First-principles data

Task: estimate the r2SCAN+D3(BJ)-ATM result for the (0 0 1) facet of RhBi₂ [P2₁/c] (12.3 Å film).
Answer: surface energy γ 0.95 J/m^2

Task: estimate the HSE06 hybrid DFT result for the point defect V_Co× in C15 ScCo₂ (24-atom cell) (remark: doubtful: the cells may be in different spin or electronic states, so their differences needn't come from the stated change).
Answer: DOS within ~0.4 eV of E_F 0.390 states/eV per atom, spin polarisation in the vicinity of the Fermi level -8.63 %, total magnetic moment per cell 17.46 μ_B and maximum spin magnetic moment on a single atom 1.848 μ_B

Q: What does HSE12 give for the point defect V_Se× (site 2 of 3) in a sheet of Hf₂SSe₃ (36-atom cell) (remark: doubtful: the k-mesh, or the interpolation on it, may be too coarse)?
A: The calculated widest DOS gap near the Fermi level E_F is 1.607 eV.

Q: What does SevenNet-l3i5 (machine-learned potential) give for Co substituting for Ir (site 2 of 2) in V3MnIr4 [Cmmm] (1 in 16)?
A: The ΔE_sub is 0.43 eV.

Task: estimate the r2SCAN meta-GGA result for the point defect Au_Cu× in CaAu₁₀Cu₂ [P1̄] (26-atom cell).
Answer: DOS within ~0.4 eV of E_F 0.258 states/eV per atom

Task: estimate the DFT (PBEsol) result for the (110) surface of GdCrO4 [I41/amd] (10.1 Å film).
Answer: workfunction 4.63 eV

Task: estimate the MACE-MPA-0 (machine-learned potential) result for Ca₃Ni₂Sn₄ [C2/m].
Answer: lowest zone-center optical phonon frequency (negative if imaginary) 32.34 cm⁻¹

Task: estimate the vdW-DF result for the (1 1 0) facet of Ba₆Mg₂In [Fmmm] (11.2 Å film) (remark: doubtful: it includes the strain energy of another functional's geometry).
Answer: surface energy γ 0.57 J/m^2

Q: What does HISS give for the point defect Ge_Sn in Ag₃SnSe₃ [R3̄] (1 in 4) (remark: doubtful: the cells may differ in a second way, such as a distortion that only some of them made, so their differences needn't come from the stated change)?
A: The DOS within ~0.4 eV of E_F is 0.037 states/eV per atom.

Q: What does HSE06 hybrid DFT give for the point defect Zr_La in Ba₃Mg₄La [P4/mmm] (1 in 4)?
A: The ΔE_sub is 1.24 eV.

Q: What does HSE06 hybrid DFT give for the (1 0 0) facet of PbB₂Se₄ [I422] (3.7 Å film)?
A: The calculated E_gap is 1.42 eV.

Q: What does HSE06 hybrid DFT give for the (101̄0) facet of Sc₄PtCu₂Ga [R3̄m] (6.6 Å film)?
A: The DOS within ~0.2 eV of E_F is 0.459 states/eV per atom.

Task: estimate the HSE06 hybrid DFT result for Hf₃GaC [Cmcm] (remark: doubtful: it includes the strain energy of another functional's geometry).
Answer: ΔE_f -0.77 eV atom⁻¹

Task: estimate the HSE06 hybrid DFT result for K2MoCl4Br2 [C2/m].
Answer: maximum spin magnetic moment on a single atom 1.516 μ_B

Q: What does r2SCAN meta-GGA give for the point defect V_Cu× (site 3 of 3) in LaNi₆Cu₆ [C2/m] (26-atom cell)?
A: The average outward relaxation of the first-neighbor shell around the defect is -0.022 Å and the maximum host-atom displacement Δr_max is 0.177 Å.

Task: estimate the PET-OMat-S (machine-learned potential) result for Bi substituting for Hf (site 2 of 2) in Ba4Hf3S10 [I4/mmm] (1 in 6).
Answer: ΔE_sub 5.22 eV

Task: estimate the N12 result for a neutral Zr vacancy (next to 3 Si and 4 Zn) in Zr2ZnSi [Amm2] (28-atom cell, from the pure elements) (remark: doubtful: it includes the strain energy of another functional's geometry).
Answer: defect formation energy 4.27 eV

Task: estimate the HISS result for La substituting for Y in Mg3Y3Pt2Al [P31m] (1 in 9).
Answer: DOS within ~0.4 eV of E_F 0.551 states/eV per atom

Task: estimate the r2SCAN meta-GGA result for the (0 1 0) facet of ZrTi₅C₆ [C2/m] (4.6 Å film).
Answer: surface energy γ 3.94 J/m^2

Q: What does PBEsol+DMFT give for the point defect Os_Fe (next to 3 Fe and 5 Si) in Fe₁₁Si₅ [Pm3̄m] (1 in 22)?
A: The largest persistent d-electron local moment in the paramagnet is 2.403 μ_B and the maximum instantaneous local moment of a d shell is 2.649 μ_B.

Q: What does r2SCAN+rVV10 give for the (0 0 1) facet of SrFeN₂ [P2₁/c] (12.3 Å film)?
A: The DOS within ~0.2 eV of E_F is 0.496 states/eV per atom.

Q: What does DFT-LDA give for the (1 0 1) facet of Ti₅AlSn₂ [I4/mcm] (11.5 Å film)?
A: The DOS within ~0.2 eV of E_F is 1.303 states/eV per atom.

Task: estimate the BLYP result for HfZr5NbN7 [R3m].
Answer: DOS within ~0.4 eV of E_F 0.348 states/eV per atom

Q: What does HSE12s give for a slab cut parallel to the (100) plane of ScIn₄N₅ (about 7 Å thick ({310} on the underlying cubic axes), with Y for the outermost In)?
A: The calculated E_gap is 1.25 eV.